Simulation summary

Formula; Symmetry; Case; Method; Result
Cu4CoGe2S7; C2; -; r²SCAN; maximum local spin magnetic moment μ_spin within a sphere 2.23 μB
CaInGa6; Pmm2; -; r²SCAN; "nearest-neighbour spacing d(Ga–Ga) 2.57 angstrom; d_NN(In–Ga) 3.02 angstrom; d_NN(Ca–Ga) 3.11 angstrom"
ScPd6Ga2; C2/m; -; r²SCAN; "lightness (L*) 76; color coordinate a* 4; CIE 1976 b* coordinate 1; metric chroma C*_ab 4"
KAmAsS4; P2_1/m; -; r²SCAN+rVV10; Am spin moment magnitude (with SOC) 6.17 μB
GaSn2Sb; I-42d; 119Sn Mössbauer spectrum; r²SCAN+rVV10; "Sn IS vs. CaSnO3 or SnO2 2.11 mm/s; Sn quadrupole splitting 2.03 mm/s; Sn-site V_zz -23.3 ×10²¹ V/m²; η_Q(Sn) 0.56"
NiCo2PdTe6; R3; -; r²SCAN; "d_NN(Co–Te) 2.56 angstrom; d_NN(Ni–Te) 2.57 angstrom; d_NN(Pd–Te) 2.68 angstrom"
Ag2CuAl; P4mm; -; r²SCAN; "Ag 4d partial density of states at the Fermi level per eV per Ag atom 0.046; Cu 3d partial density of states at the Fermi level per eV per Cu atom 0.080; Al 3p partial density of states at the Fermi level per eV per Al atom 0.31"
ScHfZn2; P4/mmm; -; r²SCAN; "DOS at E_F with SOC 0.69 per eV per atom; E_coh with spin-orbit coupling 3.55 eV/atom"
Y2PO; Pmmn; -; r²SCAN; "d_NN(Y–O) 2.23 angstrom; d_NN(Y–P) 2.85 angstrom"
SnV3O8; Cm; -; r²SCAN+U; "mean Bader basin volume V_Bader of Sn 9.9 Å3; mean Bader basin volume V_Bader of V 7.3 Å3; mean Bader basin volume V_Bader of O 14.0 Å3"
KSrRhCl6; P-31c; -; r²SCAN+rVV10; E(VB) − E(VB−1) 0.00 eV
Tl2NpI2Br4; C2/m; -; r²SCAN+rVV10; "density-of-states mass of conduction electrons 10 m₀; effective density of states in the conduction band at 300 K 8.5e+20 cm⁻³; E(next same-spin CB) − E(lowest CB) 0.03 eV; m_h 4.6 m₀; m_h* (DOS) 4.3 m₀; effective valence band density of states (300 K) 2.3e+20 cm⁻³"
MgFeF4; C2/c; -; r²SCAN+U; E_f -3.14 eV/atom
LiMgPb2; P4/mmm; -; r²SCAN; density of electronic states at ε_F 0.32 per eV per atom
Sc8FeGa3; P6_3mc; -; r²SCAN; bulk modulus B_0 70 GPa
C2H6ClN5; P2_12_12_1; -; r²SCAN + SOC; "spin splitting ΔE_VB 31 meV; spin-splitting energy ΔE (CB) 0.00 meV"
Y2PdGe6; Amm2; -; r²SCAN; "yttrium 4d occupation number per atom 2.1; occupied Y 4d band centre relative to E_F -2.74 eV; palladium 4d occupation number per atom 9.2; occupied Pd 4d band centre relative to E_F -4.34 eV; germanium 4s occupation number per atom 1.4; occupied Ge 4s band centre relative to E_F -8.72 eV"
SrLa4Y3Se8; R-3m; -; r²SCAN+rVV10; "absorptive part of the interband relative permittivity at 3 eV 1.1; absorptive part of the interband relative permittivity at 5 eV 6.6"
BaSrYBiO6; F-43m; -; r²SCAN; "d_NN(Bi–O) 2.08 angstrom; d_NN(Y–O) 2.20 angstrom; d_NN(Ba–O) 3.02 angstrom; d_NN(Sr–O) 3.02 angstrom"
NiPt7Cu4; P-3m1; -; r²SCAN; "DOS at E_F with SOC 0.61 per eV per atom; E_coh with spin-orbit coupling 4.81 eV/atom"
gersdorffite (NiAsS); P2_13; -; r²SCAN; density of electronic states at ε_F 0.50 per eV per atom
Pt2Au3Zn4; C2/m; -; r²SCAN; "average partial charge on platinum by Bader partitioning -0.66 e; average partial charge on gold by Bader partitioning -0.42 e; average partial charge on zinc by Bader partitioning 0.65 e"
RbPbScF6; Imma; -; r²SCAN shifted to the HSE06 gap + SOC; "long-wavelength refractive index 1.57; high-frequency dielectric constant 2.48; n at 589 nm 1.59; optical birefringence (λ → ∞) 0.040; 589 nm birefringence 0.045; V_d 41"
KPu2Cl6; P-31m; -; r²SCAN+U; "K-site V_zz 0.25 ×10²¹ V/m²; η_Q(K) 0.05; unsigned quadrupole coupling constant (QCC) of K 0.366 MHz; highest pure quadrupole resonance frequency of potassium 0.183 MHz; Cl-site V_zz -3.57 ×10²¹ V/m²; η_Q(Cl) 0.20"